Simulation summary

LiBeH3 (P-1, no. 2) by r2SCAN with spin–orbit coupling → SOC-corrected r2SCAN band gap 5.40 eV